Calculated properties

compound & symmetry & case & theory & remark & result \\
\hline
GaLa$_{2}$Ni$_{2}$(010) & #15 & 11.0 Å slab & vdW-DF-C09 & - & WF 2.43 eV \\
InY$_{2}$Zn$_{2}$ & #127 & C$_{\mathrm{i}}^{0}$ center, pure-element reservoirs, 30-atom supercell & r²SCAN & - & formation enthalpy 0.89 eV \\
Co5Ni3Ag2 & P3m1 & - & PET-OMat-S (machine-learned potential) & - & G$_{VRH}$ 62.57 GPa; Hill-averaged Young's modulus 166.3 GPa; single-crystal elastic constant C11 277.2 GPa; single-crystal elastic constant C12 140.0 GPa; single-crystal elastic constant C13 88.79 GPa; single-crystal elastic constant C33 274.6 GPa \\
Ba$_{4}$PSn & #123 & V$_{\mathrm{Sn}}^{0}$ center, pure-element reservoirs, 24-atom supercell & HSE & doubtful: it includes the strain energy of another functional's geometry & formation enthalpy 2.77 eV \\
GeS$_{2}$Sc$_{4}$ & #11 & - & TM & - & density of states within about 0.4 eV of the Fermi energy 0.630 states/eV per atom \\
double perovskite Ba$_{2}$O$_{6}$SbSc & - & S$_{\mathrm{O}}$ center, 1/24 substitution & LDA & doubtful: it includes the strain energy of another functional's geometry & ΔE$_{sub}$ 4.65 eV \\
Al$_{3}$GaIn$_{6}$P$_{10}$ & #5 & - & r²SCAN & - & formation energy per atom -0.48 eV/atom \\
La5Y3Sb8 & R-3m & Hf substituting for Y, 1 in 6 & HSE & - & computed ε(lowest unoccupied) − ε(highest occupied) 0.000 eV \\
C$_{6}$Mo$_{2}$Ti$_{3}$W(100) & #12 & 4.6 Å slab & vdW-DF3-opt2 & doubtful: it includes the strain energy of another functional's geometry & γ$_{surf}$ 3.44 J/m^2 \\
AlPd$_{2}$SrZn(100) & #119 & 4.2 Å slab & HSE & - & computed E$_{gap}$ 0.00 eV \\
I$_{2}$Mg$_{2}$Se & #166 & 2D sheet, layer number N = 1 & rev-vdW-DF2 & - & computed E$_{gap}$ 2.59 eV \\
Au5Zn4Ge & P4/mmm & - & vdW-DF2 & - & density of states within about 0.4 eV of the Fermi energy 0.262 states/eV per atom \\